{"compound": "Mn₂HfF₈", "space_group": "No. 12", "method": "r2SCAN+U", "calculated minimum direct energy gap [eV]": 4.73, "bandgap calculated with spin–orbit coupling (SOC) [eV]": 4.66}
{"compound": "CaRhGa", "space_group": "No. 129", "method": "r²SCAN", "shortest Rh–Ga bond length [Å]": 2.51, "shortest Ca–Rh bond length [Å]": 3.01}
{"compound": "La2Ag3Al5", "space_group": "P-4m2", "method": "r²SCAN", "density of states at the Fermi level [per eV per atom]": 0.54}
{"compound": "M-type yttrium tantalate", "method": "r²SCAN", "splitting of the top two valence bands [eV]": 0.19}
{"compound": "PrGdZn₂As₂O₂", "space_group": "No. 99", "method": "r²SCAN", "effective mass of holes in the a–b plane [m_0]": 0.31, "hole mass parallel to the c-axis [m_0]": 2.0}
{"compound": "CuFe₂Cl₈", "space_group": "No. 12", "method": "r2SCAN+U+rVV10", "AFM–PM transition temperature T_N [K]": 82, "magnetic transition temperature from mean-field theory (MFT) [K]": 184, "Weiss constant θ [K]": -96, "magnon bandwidth [meV]": 125, "spin-wave velocity v_sw (maximum) [km/s]": 4.9, "lowest magnon velocity [km/s]": 1.6}
{"compound": "CaFeAs₂O₇", "space_group": "No. 14", "method": "r2SCAN+U", "CBM effective mass [m_0]": 0.49}
{"compound": "Sr₃La₂Pt₄Zn₂", "space_group": "No. 164", "method": "r2SCAN+rVV10", "Zn quadrupolar coupling constant C_Q (absolute value) [MHz]": 27.7, "highest nuclear quadrupole resonance frequency of zinc [MHz]": 8.30}
{"compound": "Mg₈PtIn₅", "space_group": "No. 119", "method": "r²SCAN", "Fermi-level density of states g(E_F) in the presence of SOC [per eV per atom]": 0.32}
{"compound": "SrPtAuBi2", "space_group": "P21/m", "method": "r2SCAN+rVV10", "average volume per atom [Å³/atom]": 26.2}
{"compound": "Ca2SnS4", "space_group": "Cmmm", "method": "r2SCAN+rVV10", "shortest Sn–S bond length [Å]": 2.58, "shortest Ca–S bond length [Å]": 2.80}
{"compound": "La₃Co₄Al₄", "space_group": "No. 217", "method": "r²SCAN", "Co quadrupolar coupling constant C_Q (absolute value) [MHz]": 17.4, "highest nuclear quadrupole resonance frequency of cobalt [MHz]": 3.73, "V_zz(Al) [×10²¹ V/m²]": -3.23, "(V_xx − V_yy)/V_zz at the Al site": 0.05, "Al quadrupolar coupling constant C_Q (absolute value) [MHz]": 11.5, "highest nuclear quadrupole resonance frequency of aluminum [MHz]": 3.43}
{"compound": "Cu2NiAsO6", "space_group": "C2/c", "method": "HSE", "magnitude of the largest Ni magnetic moment within atomic spheres [Bohr magnetons]": 0.93, "magnitude of the largest Cu magnetic moment within atomic spheres [Bohr magnetons]": 0.74}
{"compound": "Pd5PbSb", "space_group": "P4/mmm", "method": "r²SCAN", "formation enthalpy [eV atom⁻¹]": -0.36}
{"compound": "ordered Sr₀.₄Ca₀.₆GaSi", "space_group": "No. 187", "method": "r²SCAN", "remark": "metallic, and in good metals electrons carry most of the heat", "bulk-to-shear modulus ratio": 1.34, "longitudinal wave velocity [km/s]": 5.53, "shear-wave speed c_s [km/s]": 3.38, "mean acoustic wave velocity [km/s]": 3.74, "Debye temperature (Θ_D) [K]": 394, "minimum lattice thermal conductivity [W/(m K)]": 0.86}
{"compound": "La3Ag4Au2", "space_group": "C2/m", "method": "r²SCAN", "number of 5d electrons per lanthanum atom in filled states": 2.2, "barycentre of the filled part of the La 5d band referenced to the Fermi energy [eV]": -2.27, "number of 4f electrons per lanthanum atom in filled states": 0.2, "barycentre of the filled part of the La 4f band referenced to the Fermi energy [eV]": -2.01, "number of 4d electrons per silver atom in filled states": 9.8, "barycentre of the filled part of the Ag 4d band referenced to the Fermi energy [eV]": -5.05}